Simulation summary

Compound & Space group & Case & Method & Remark & Result & measured \\
\hline
PbGeCO & R3m & - & GGA-PBE & - & average DOS within approximately ±0.2 eV of the Fermi level 0.078 states/eV per atom & - \\
NbWS2Se2 & - & 2D form, in-plane εxx = εyy = +4.5% & GGA-PBE & - & average DOS within approximately ±0.2 eV of the Fermi level 0.449 states/eV per atom; E_strained − E_unstrained 50.76 meV per atom; mean normal membrane stress (tension positive) 5.362 N/m & - \\
Ru3Co2Ni & P4/mmm & on the lattice of Fe3Co2Ni & GGA-PBE & - & average DOS within approximately ±0.2 eV of the Fermi level 1.458 states/eV per atom; DOS spin polarization near EF -44.51 %; maximum local spin moment 1.336 μB & - \\
LaMnZn2 & P4/mmm & - & r²SCAN & - & average DOS within approximately ±0.2 eV of the Fermi level 0.670 states/eV per atom; Fermi-surface average of vF 4.308 10⁵ m/s; DOS spin polarization near EF -3.42 %; maximum local spin moment 3.792 μB & - \\
CoNiB & Fmmm & -3.6% (100) biaxial strain, out-of-plane dimension fixed & GGA-PBEsol & - & average DOS within approximately ±0.2 eV of the Fermi level 0.742 states/eV per atom; DOS spin polarization near EF -8.16 %; maximum local spin moment 0.395 μB; E_strained − E_unstrained 53.53 meV per atom; ⟨σ∥⟩ (tension positive) -31.16 GPa & - \\
ordered Sn0.625Ge0.375 & P-43m & - & DFT-LDA & - & average DOS within approximately ±0.2 eV of the Fermi level 0.057 states/eV per atom & - \\
SrZn5 & P6/mmm & - & GGA-PBEsol & - & average DOS within approximately ±0.2 eV of the Fermi level 0.376 states/eV per atom; melting point 920.8 K & - \\
WMoP2I2 & P-6m2 & on the lattice of WMoAs2I2 & DFT-LDA & - & average DOS within approximately ±0.2 eV of the Fermi level 0.918 states/eV per atom & - \\
ZrTaC2 & Pmm2 & - & GGA-PBE & - & average DOS within approximately ±0.2 eV of the Fermi level 0.669 states/eV per atom & - \\
CuIn2Te4 & I-4 & - & GGA-PBEsol & - & average DOS within approximately ±0.2 eV of the Fermi level 0.511 states/eV per atom & - \\
Cr6RuIrN2 & P4/mmm & - & RPBE & - & average DOS within approximately ±0.2 eV of the Fermi level 1.266 states/eV per atom & - \\
PbBiGaTe4 & I-4m2 & - & GGA-PBEsol & doubtful & average DOS within approximately ±0.2 eV of the Fermi level 0.377 states/eV per atom & - \\
AlPSe3 & R-3 & at the lattice parameters of FePSe3 & vdW-DF-cx & - & average DOS within approximately ±0.2 eV of the Fermi level 0.306 states/eV per atom & - \\
Mn2PdSSe2 & P3m1 & at the lattice parameters of Mn2NiSSe2 & GGA-PBE & - & average DOS within approximately ±0.2 eV of the Fermi level 0.367 states/eV per atom; DOS spin polarization near EF 38.28 %; maximum local spin moment 4.260 μB & - \\
NbMoS4 & - & sheet, +2% uniaxial strain in its plane, at right angles to a shortest lattice vector & r²SCAN & - & average DOS within approximately ±0.2 eV of the Fermi level 0.434 states/eV per atom & - \\
ordered W0.2Mo0.8C & Amm2 & - & BLYP & - & average DOS within approximately ±0.2 eV of the Fermi level 0.206 states/eV per atom & - \\
AlB3N2P2 & P3m1 & under 1 GPa pressure & GFN1-xTB (tight binding) & - & average DOS within approximately ±0.2 eV of the Fermi level 0.116 states/eV per atom & - \\
AuGaSe2 & P3m1 & under 3 GPa pressure & r²SCAN & - & average DOS within approximately ±0.2 eV of the Fermi level 0.257 states/eV per atom & - \\
fcc palladium & - & under 7.5 GPa pressure & PBE+SOC & - & average DOS within approximately ±0.2 eV of the Fermi level 1.967 states/eV per atom; Fermi-surface average of vF 3.041 10⁵ m/s; orientationally averaged unscreened plasma frequency 7.446 eV; ρ0λ averaged over transport directions 4.129 10⁻¹⁶ Ω m² & Pd (Fm-3m) at ambient pressure: plasma energy 5.5 eV \\
Hf3ZrCN3 & R3m & under uniaxial strain of +1% in the [0001] direction & WC & - & average DOS within approximately ±0.2 eV of the Fermi level 0.292 states/eV per atom & - \\
Pb2NBr & R-3m & - & r²SCAN & - & average DOS within approximately ±0.2 eV of the Fermi level 0.093 states/eV per atom & - \\
HfTiN & Cmmm & under uniaxial strain of -1% in the [010] direction & DFT-LDA & - & average DOS within approximately ±0.2 eV of the Fermi level 0.464 states/eV per atom & - \\
Ti3Al5 & P4/mmm & - & revTPSS & - & average DOS within approximately ±0.2 eV of the Fermi level 0.645 states/eV per atom & - \\
AuIn4 & I4/mmm & - & DFT-LDA & - & average DOS within approximately ±0.2 eV of the Fermi level 0.412 states/eV per atom & - \\
VNbN2 & P3m1 & - & GGA-PBE & - & average DOS within approximately ±0.2 eV of the Fermi level 0.551 states/eV per atom; Fermi-surface average of vF 2.613 10⁵ m/s & - \\
TiCu & P-6m2 & - & revPBE & - & average DOS within approximately ±0.2 eV of the Fermi level 1.267 states/eV per atom; Fermi-surface average of vF 2.568 10⁵ m/s & - \\
La2VMoN4 & P-6m2 & - & GGA-PBE & - & average DOS within approximately ±0.2 eV of the Fermi level 0.394 states/eV per atom & - \\
Ta2V3C5 & P-6m2 & at the lattice parameters of Ta2Nb3C5 & revTPSS & - & average DOS within approximately ±0.2 eV of the Fermi level 0.668 states/eV per atom; DOS spin polarization near EF 1.58 %; maximum local spin moment 0.832 μB & - \\
NbS2 & - & sheet & DFT-LDA & - & average DOS within approximately ±0.2 eV of the Fermi level 0.614 states/eV per atom & - \\
HfVN2 & P-6m2 & - & GGA-PBEsol & - & average DOS within approximately ±0.2 eV of the Fermi level 0.434 states/eV per atom; Hill shear modulus 155.2 GPa; E_Hill 396.0 GPa; C11 507.4 GPa; C12 181.3 GPa; C13 164.2 GPa & - \\
L10 PtZn & P4/mmm & +2% biaxial strain in the (001) plane, other dimensions held & DFT-LDA & - & average DOS within approximately ±0.2 eV of the Fermi level 0.211 states/eV per atom; Fermi-surface average of vF 11.00 10⁵ m/s; E_strained − E_unstrained 12.66 meV per atom & - \\
CoNiGeSi & Pmc21 & - & GGA-PBEsol & - & average DOS within approximately ±0.2 eV of the Fermi level 0.349 states/eV per atom & - \\